Computed values

We ran PET-OMat-S (machine-learned potential) on Fe4Co3Pt (P4/mmm) (remark: without LO-TO splitting) and found that its top zone-centre optical mode is 276 1/cm.

When WMoS4 (P-6m2) (+1% uniaxial strain along [0001]) is calculated with rev-vdW-DF2 (remark: without LO-TO splitting), the top zone-centre optical mode is 459 1/cm.

We ran rev-vdW-DF2 on 1T-HfSe2 (P-3m1) (ε_[11-20] = -1.5%, uniaxial) (remark: without LO-TO splitting) and found that its top zone-centre optical mode is 226 1/cm.

When B2 NiAl ((001) biaxial strain, ε = +0.5%) is calculated with MEAM (force field) (remark: without LO-TO splitting), the top zone-centre optical mode is 306 1/cm.

When marcasite-type RuP2 (Pnnm) is calculated with LDA (remark: without LO-TO splitting), the top zone-centre optical mode is 515 1/cm.

We ran PBEsol on ordered In0.25Al0.75Sb0.5As0.5 (Amm2) (remark: without LO-TO splitting) and found that its top zone-centre optical mode is 338 1/cm.

We ran SevenNet-l3i5 (machine-learned potential) on LiAuTa2O6 (R3) (remark: without LO-TO splitting) and found that its top zone-centre optical mode is 847 1/cm.

When hcp Hf (P63/mmc) (+0.75% biaxial strain in the (10-10) plane) is calculated with r2SCAN (remark: without LO-TO splitting), the top zone-centre optical mode is 88 1/cm.

When HfGeSiO6 (P2) is calculated with PBEsol (remark: without LO-TO splitting), the top zone-centre optical mode is 1076 1/cm.

We ran PET-OMAD-S (machine-learned potential) on ordered Zr0.5Ti0.5Ge (Pmmn) (remark: without LO-TO splitting) and found that its top zone-centre optical mode is 297 1/cm.

When zinc-blende SnC is calculated with PBEsol (remark: without LO-TO splitting), the top zone-centre optical mode is 557 1/cm.

We ran PBE on PbSnSe2 (R-3m) (remark: without LO-TO splitting) and found that its top zone-centre optical mode is 136 1/cm.